Simulation summary

## W(CH3)Br_ads on tungsten (110)
rev-vdW-DF2 results
shortest bond from adsorbate W to surface W: 2.52 Å
shortest Br–W bond length between adsorbate and surface: 2.76 Å
shortest C–W bond length between adsorbate and surface: 2.44 Å
shortest H–W bond length between adsorbate and surface: 2.10 Å
W–Br bond length in the adsorbate: 2.53 Å
W–C bond length in the adsorbate: 2.14 Å